Task: estimate the rev-vdW-DF2 result for the transition state for diffusion of S into the Ru(10-10) surface (1.4 S atoms/nm², between its most stable site on the surface and that 2.15 to 4.3 Å deep) (remark: rough, as the saddle is mainly a motion of other atoms; the saddle leads to a state with a displaced host atom).
Answer: lower frequency of the two S modes orthogonal to the reaction coordinate in a rigid host 374 cm⁻¹ and higher frequency of the two S modes orthogonal to the reaction coordinate in a rigid host 431 cm⁻¹